First-principles data

Compound; System; Method; Remark; Result
Au at the Σ13 (320)[001] symmetric tilt grain boundary in fcc Cu; one solute atom per 0.69 nm²; DFT (r2SCAN); only its sign was checked against measurements; "free-surface minus interface segregation energy per solute atom (Rice-Wang, negative = embrittling), with the solute at its as-cleaved surface site 0.05 eV; ΔW_sep per unit area, no solute redistribution after cleavage 0.01 J m-2"
B at the Σ5 (210)[001] symmetric tilt grain boundary in fcc Au; one solute atom per 0.76 nm²; DFT (r2SCAN); only its sign was checked against measurements; "free-surface minus interface segregation energy per solute atom (Rice-Wang, negative = embrittling), with the solute at its as-cleaved surface site -0.13 eV; ΔW_sep per unit area, no solute redistribution after cleavage -0.03 J m-2"
interfacial Cr in the Ru(0001)/β-Si3N4(0001) coincidence-lattice supercell; interfacial solute density of one atom per 1.58 nm², 25:3 surface cells in coincidence at 30°, Si3N4 side strained by 2.6% and 2.6%; DFT (r2SCAN); "this method missed its lab check; an idealized interface, with no sites tried inside the Si3N4; the fracture surfaces are metastable"; "Rice-Wang change in work of separation per solute atom, solute on the Ru fracture surface (negative if embrittling) 0.23 eV; change in ideal work of separation per area, solute remaining on the Ru surface 0.02 J m-2"
Mg segregated to the coincidence interface between Cu(111) and N-terminated wurtzite AlN(000-1); interfacial solute density of one atom per 0.72 nm², 13:9 surface cells in coincidence at 13.9°, AlN side strained by -2.2% and -2.2%; DFT (PBEsol); "the same calculation in r2SCAN missed its lab check; an idealized interface, with no sites tried inside the AlN; the cell's two interfaces act on each other across the thin layer; the fracture surfaces are metastable; the conductor would break within itself first"; Rice-Wang change in work of separation per solute atom, solute on the Cu fracture surface (negative if embrittling) 0.75 eV
Ru substituting for Cu at the coincidence interface of Al-terminated θ-CuAl2(001) with N-terminated WC-type TaN(0001); interfacial solute density of one atom per 1.08 nm², 3:15 surface cells in coincidence at 15°, TaN side strained by 0.1% and -3.7%; DFT (r2SCAN); "this method missed its lab check; an idealized interface, with no sites tried inside the TaN; the fracture surfaces are metastable; the conductor would break within itself first"; "Rice-Wang change in work of separation per solute atom, solute on the CuAl2 fracture surface (negative if embrittling) -0.33 eV; shift in the work of separation per unit interface area due to segregation, for cleavage leaving the solute on CuAl2 -0.05 J m-2"
interstitial C at the metastable form of the coincidence interface of Si-terminated NiSi2(111) with O-terminated α-quartz SiO2(0001); interfacial solute density of one atom per 0.88 nm², 7:4 surface cells in coincidence at 19.1°, SiO2 side strained by 2.4% and 2.4%; DFT (r2SCAN); "this method missed its lab check; an idealized interface, with no sites tried inside the SiO2; the partner has distorted; the clean interface may be only metastable; the conductor would break within itself first; the fracture surfaces are metastable; the bare oxygen-rich face may have a lower form"; "Rice-Wang change in work of separation per solute atom, solute on the NiSi2 fracture surface (negative if embrittling) -0.42 eV; shift in the work of separation per unit interface area due to segregation, for cleavage leaving the solute on NiSi2 -0.08 J m-2"
N solute atom at the Σ9 (114) symmetric tilt grain boundary about the [1-10] axis in body-centred cubic W; A = 0.85 nm² per solute; DFT (r2SCAN); only its sign was checked against measurements; "Rice-Wang strengthening energy per solute atom (positive = strengthening, negative = embrittling), solute in its most stable site on either fracture surface -1.38 eV; change in work of separation per unit area (solute at its most stable site on either fracture surface) -0.26 J m-2"
Au at the coincidence interface of Mo(001) with TiN(001); one solute atom per 0.79 nm², matched at 8:9 surface cells, rotated by 45°, TiN strained by -0.7% and -0.7%; DFT (r2SCAN); "this method missed its lab check; an idealized interface, with no sites tried inside the TiN"; "Rice-Wang change in work of separation per solute atom, solute on the TiN fracture surface (negative if embrittling) 2.25 eV; shift in the work of separation per unit interface area due to segregation, for cleavage leaving the solute on TiN 0.45 J m-2"
F at the coincidence interface of Al(111) with Ti-terminated TiN(111); one solute atom per 0.90 nm², matched at 13:12 surface cells, rotated by 16.1°, TiN strained by -1.7% and -1.7%; RPBE; "the same calculation in r2SCAN missed its lab check; an idealized interface, with no sites tried inside the TiN; the conductor would break within itself first; the fracture surfaces are metastable"; Rice-Wang change in work of separation per solute atom, solute on the TiN fracture surface (negative if embrittling) -2.01 eV
Mn substituting for Si at the coincidence interface of tetragonal MoSi2(110) with N-terminated TiN(111); interfacial solute density of one atom per 0.71 nm², 4:9 surface cells in coincidence at 0.1°, TiN side strained by 0.9% and 0.6%; RPBE; "the same calculation in r2SCAN missed its lab check; an idealized interface, with no sites tried inside the TiN; the host has moments that may be an artifact; the fracture surfaces are metastable"; Rice-Wang change in work of separation per solute atom, solute on the MoSi2 fracture surface (negative if embrittling) 0.06 eV
Co at the coherent interface of Rh(111) with Ru(0001); one solute atom per 0.75 nm², matched at 1:1 surface cells, rotated by 0°, Ru strained by -0.6% and -0.6%; DFT (r2SCAN); "this method missed its lab check; an idealized interface, with no sites tried inside the Ru; the host has moments that may be an artifact; the conductor would break within itself first"; "Rice-Wang change in work of separation per solute atom, solute on the Rh fracture surface (negative if embrittling) -0.31 eV; change in ideal work of separation per area, solute remaining on the Rh surface -0.07 J m-2"
bcc Mo Σ19 (116)[1-10] symmetric tilt grain boundary containing Zr; A = 0.61 nm² per solute; DFT (PBEsol); only its sign in r2SCAN was checked against measurements; Rice-Wang strengthening energy per solute atom (positive = strengthening, negative = embrittling), solute in its most stable site on either fracture surface 0.17 eV
Si→Ni substitution at the coincident-site-lattice interface of C54 TiSi2(001) and cubic 3C-SiC(111) (Si-terminated); one solute per 0.59 nm² of interface, 3:7 surface-cell match, rotation angle 10.7°, SiC under 1.6% and 1% in-plane strain, a shortest, c longest; DFT (r2SCAN); "this method missed its lab check; an idealized interface, with no sites tried inside the SiC; includes a transfer of charge that parted faces wouldn't have"; "Rice-Wang change in work of separation per solute atom, solute on the SiC fracture surface (negative if embrittling) 2.07 eV; shift in the work of separation per unit interface area due to segregation, for cleavage leaving the solute on SiC 0.56 J m-2"
Mg at the Σ19 (331)[1-10] symmetric tilt grain boundary in fcc Al; one solute atom per 0.87 nm²; DFT (PBEsol); only its sign in r2SCAN was checked against measurements; Rice-Wang strengthening energy per solute atom (positive = strengthening, negative = embrittling), solute in its most stable site on either fracture surface -0.27 eV
(11-21) twin boundary of WC-structure TaN doped with H on an interstitial site; A = 0.66 nm² per solute; RPBE; not checked against measurements; free-surface minus interface segregation energy per solute atom (Rice-Wang, negative = embrittling), with the solute at its as-cleaved surface site -1.57 eV
C substituting for Si at the coincidence interface of tetragonal MoSi2(110) with Ta-terminated WC-type TaN(0001); one solute atom per 0.71 nm², matched at 4:9 surface cells, rotated by 0.1°, TaN strained by 2.8% and 2.5%; RPBE; "the same calculation in r2SCAN missed its lab check; an idealized interface, with no sites tried inside the TaN; the conductor would break within itself first"; Rice-Wang change in work of separation per solute atom, solute on the TaN fracture surface (negative if embrittling) -0.90 eV
Cr at the coincidence-lattice interface between Cu(111) and Si-terminated 3C-SiC(111); interfacial solute density of one atom per 0.72 nm², 13:9 surface cells in coincidence at 13.9°, SiC side strained by -1.4% and -1.4%; DFT (PBEsol); "the same calculation in r2SCAN missed its lab check; an idealized interface, with no sites tried inside the SiC; the conductor would break within itself first; includes a transfer of charge that parted faces wouldn't have"; Rice-Wang change in work of separation per solute atom, solute on the SiC fracture surface (negative if embrittling) 0.03 eV
Ag at the Mo/β-Si3N4 coincidence phase boundary, (110) plane of Mo against (0001) plane of β-Si3N4; interfacial solute density of one atom per 1.05 nm², 15:2 surface cells in coincidence at 19.5°, Si3N4 side strained by 3.6% and 1.5%; RPBE; "the same calculation in r2SCAN missed its lab check; an idealized interface, with no sites tried inside the Si3N4; the fracture surfaces are metastable"; Rice-Wang change in work of separation per solute atom, solute on the Mo fracture surface (negative if embrittling) -0.82 eV
interstitial boron at the coincidence interface joining the (110) face of tetragonal WSi2 to the tantalum-terminated (0001) face of TaN in the WC structure; interfacial solute density of one atom per 0.71 nm², 4:9 surface cells in coincidence at 0.2°, TaN side strained by 3.1% and 2.3%; RPBE; "the same calculation in r2SCAN missed its lab check; an idealized interface, with no sites tried inside the TaN; the conductor would break within itself first"; Rice-Wang change in work of separation per solute atom, solute on the WSi2 fracture surface (negative if embrittling) -0.05 eV
Nb segregant at the Ti-terminated Ru(0001)/TiN(111) coincidence interface; interfacial solute density of one atom per 1.01 nm², 16:13 surface cells in coincidence at 13.9°, TiN side strained by 0.3% and 0.3%; DFT (r2SCAN); "this method missed its lab check; an idealized interface, with no sites tried inside the TiN; the conductor would break within itself first"; "Rice-Wang change in work of separation per solute atom, solute on the TiN fracture surface (negative if embrittling) 2.09 eV; shift in the work of separation per unit interface area due to segregation, for cleavage leaving the solute on TiN 0.33 J m-2"
Ru substituting for Al at the Σ3 (112)[1-10] symmetric tilt grain boundary in L1_2 Al3Sc; A = 1.64 nm² per solute; RPBE; "not checked against measurements; the cut leaves faces that lie above the crystal's plain ones"; free-surface minus interface segregation energy per solute atom (Rice-Wang, negative = embrittling), with the solute at its as-cleaved surface site 1.29 eV
W at the Cu(111)/TiN(111) coincidence interface with Ti-terminated TiN; interfacial solute density of one atom per 0.66 nm², 4:3 surface cells in coincidence at 30°, TiN side strained by -2.4% and -2.4%; DFT (PBEsol); "the same calculation in r2SCAN missed its lab check; an idealized interface, with no sites tried inside the TiN; the conductor would break within itself first"; Rice-Wang change in work of separation per solute atom, solute on the Cu fracture surface (negative if embrittling) 0.87 eV
Zr_Al at the Σ3 (111)[1-10] STGB in CsCl-type IrAl; A = 0.62 nm² per solute; DFT (PBEsol); "not checked against measurements; the fracture surfaces are metastable"; Rice-Wang strengthening energy per solute atom (positive = strengthening, negative = embrittling), solute in its most stable site on either fracture surface 0.90 eV
Ti substituting for Ru at the coincidence interface of RuAl(110) with N-terminated TiN(111); one solute atom per 1.64 nm², matched at 13:21 surface cells, rotated by 11.3°, TiN strained by 1.7% and -1.2%; DFT (r2SCAN); "this method missed its lab check; an idealized interface, with no sites tried inside the TiN; the host has moments that may be an artifact"; "Rice-Wang change in work of separation per solute atom, solute on the RuAl fracture surface (negative if embrittling) 1.60 eV; shift in the work of separation per unit interface area due to segregation, for cleavage leaving the solute on RuAl 0.16 J m-2"
Cu replacing Sc at the coincidence heterointerface of Al3Sc(111) and the Ta-terminated (0001) face of WC-prototype TaN; interfacial solute density of one atom per 0.87 nm², 1:4 surface cells in coincidence at 0°, TaN side strained by -1.6% and -1.6%; DFT (PBEsol); "the same calculation in r2SCAN missed its lab check; an idealized interface, with no sites tried inside the TaN; the conductor would break within itself first"; Rice-Wang change in work of separation per solute atom, solute on the Al3Sc fracture surface (negative if embrittling) 0.07 eV
Ge at the coincidence interface of Rh(111) with Ti-terminated TiN(111); one solute atom per 1.00 nm², matched at 16:13 surface cells, rotated by 13.9°, TiN strained by -0.4% and -0.4%; DFT (PBEsol); "the same calculation in r2SCAN missed its lab check; an idealized interface, with no sites tried inside the TiN; the conductor would break within itself first"; Rice-Wang change in work of separation per solute atom, solute on the TiN fracture surface (negative if embrittling) 0.10 eV
Co substitution for Si at the (113) TB of C54 TiSi2; 0.72 nm² of boundary area per solute atom, cell axes in order of increasing length a, b, c; DFT (r2SCAN); "not checked against measurements; the fracture surfaces are metastable; a lower, rearranged form isn't counted; may depend strongly on the coverage"; "Rice-Wang strengthening energy per solute atom (positive = strengthening, negative = embrittling), solute in its most stable site on either fracture surface 0.65 eV; change in work of separation per unit area (solute at its most stable site on either fracture surface) 0.15 J m-2; ΔE_seg,surf vs substitutional site in bulk TiSi2, most stable site on either fracture surface, negative if bound -1.85 eV"
W at the coincidence interface of Rh(111) with N-terminated WC-type TaN(0001); one solute atom per 1.00 nm², matched at 16:13 surface cells, rotated by 13.9°, TaN strained by 1.5% and 1.5%; RPBE; "the same calculation in r2SCAN missed its lab check; an idealized interface, with no sites tried inside the TaN; the fracture surfaces are metastable"; Rice-Wang change in work of separation per solute atom, solute on the TaN fracture surface (negative if embrittling) 1.27 eV
W_Si at the CoSi2(111) (Si-terminated)/TaN(0001) (WC-type, N-terminated) coincidence interface; interfacial solute density of one atom per 0.86 nm², 7:12 surface cells in coincidence at 10.9°, TaN side strained by -2.2% and -2.2%; DFT (r2SCAN); "this method missed its lab check; an idealized interface, with no sites tried inside the TaN; a lower structure may exist; the clean interface may be only metastable; the conductor would break within itself first; the fracture surfaces are metastable"; "Rice-Wang change in work of separation per solute atom, solute on the CoSi2 fracture surface (negative if embrittling) 0.51 eV; shift in the work of separation per unit interface area due to segregation, for cleavage leaving the solute on CoSi2 0.10 J m-2"
Ge at the symmetric [1-210] tilt grain boundary with (20-21) boundary plane in hcp Ru; A = 0.72 nm² per solute; DFT (PBEsol); only its sign in r2SCAN was checked against measurements; Rice-Wang strengthening energy per solute atom (positive = strengthening, negative = embrittling), solute in its most stable site on either fracture surface -1.42 eV
Ti at the Ir(111)/TaN(0001) coincidence interface with N-terminated WC-type TaN; interfacial solute density of one atom per 1.02 nm², 16:13 surface cells in coincidence at 13.9°, TaN side strained by 2.7% and 2.7%; RPBE; "the same calculation in r2SCAN missed its lab check; an idealized interface, with no sites tried inside the TaN; the fracture surfaces are metastable"; Rice-Wang change in work of separation per solute atom, solute on the TaN fracture surface (negative if embrittling) 0.12 eV
Ti on the Cu site at the CSL interface between Al-terminated θ-CuAl2(001) and O-terminated α-quartz SiO2(0001); interfacial solute density of one atom per 1.08 nm², 3:5 surface cells in coincidence at 15°, SiO2 side strained by 3.5% and -0.4%; DFT (r2SCAN); "this method missed its lab check; an idealized interface, with no sites tried inside the SiO2; the partner has distorted; may depend strongly on the coverage; the conductor would break within itself first; the fracture surfaces are metastable; the bare oxygen-rich face may have a lower form"; "Rice-Wang change in work of separation per solute atom, solute on the CuAl2 fracture surface (negative if embrittling) 0.47 eV; shift in the work of separation per unit interface area due to segregation, for cleavage leaving the solute on CuAl2 0.07 J m-2"